Simulation summary

monoclinic HfO2 (P21/c), Al on Hf's site next to Lu on Hf's site, charge -1, spin 1/2, about C1 symmetry, nucleus: O with 3 Hf at 2.04 to 2.13 Å, 4.92 Å from the atom with the most spin
functional: HSE06
remark: this charge is never the stable one
¹⁷O A-tensor eigenvalue of smallest magnitude: -0.42 MHz
intermediate-magnitude principal value of the ¹⁷O hyperfine tensor: -0.52 MHz
¹⁷O A-tensor eigenvalue of largest magnitude: -7.20 MHz
core-polarization contribution to the ¹⁷O isotropic hyperfine coupling constant: 1.71 MHz

amorphous phase of In-Ga-Zn-O with 2:1:3 cation stoichiometry, Zn atom (bonded to 4 O; 2.45 Å from the defect) at interstitial H (charge -1; as a hydroxyl; nearest metals Zn at 2.4 Å, Zn at 2.5 Å, Ga at 2.5 Å, In at 2.8 Å and Ga at 3.0 Å)
functional: r²SCAN
remark: not checked against measurements; a learned potential made the glass; metals trap two of the electrons, and in HSE06 such forms are almost never as stable as charge +1; includes a lasting rearrangement of the glass; without the cell's charged background, about 0.2 eV higher per unit of positive charge; with the core hole its sign may differ
initial-state Zn 1s core-level binding energy shift relative to the Zn average in the defect-free film: 0.23 eV
defect-induced initial-state shift in the Zn 1s binding energy of the same atom: -0.08 eV